Simulation summary

Crystal; Space group; Case; Method; Result
BaSi4O9; P-6c2; -; mBJ; "theoretical widest gap near the Fermi level 6.746 eV; theoretical gap between filled and empty levels 6.746 eV"
Sr2CoGe2O7; P-421m; neutral O vacancy (next to 2 Ge), 48-atom cell; PBEsol+DMFT; "largest lasting moment of a d shell in the paramagnet 2.872 μB; largest instantaneous moment of a d shell 2.895 μB"
NiCo2Fe4Mn3(110) surface; Pmmm; 8.0 Å thick layer; HSE06; theoretical band gap 0.00 eV
TiPt2Zn2; C2/m; (100) surface, 9.2 Å film; vdW-DF-C09; theoretical band gap 0.00 eV
Bi2OSF2; Pmc21; titanium replacing bismuth (7-fold site), 1 in every 8 substituted; r2SCAN+D3(BJ); "mean distance from the doped site to its 7 nearest neighbours 2.221 Å; change in volume per atom -1.695 %"
half-Heusler PbPtHf(110) surface; F-43m; 11.3 Å thick layer; PBEsol; work function 4.32 eV
PtSnO4(110) surface; I41md; 4.6 Å thick layer; HSE06; ionization potential 7.81 eV
Hf2TiNbSi8; C222; Sc substituting for Hf, 1 in 8; HSE06; density of states within about 0.4 eV of the Fermi level 0.215 states/eV per atom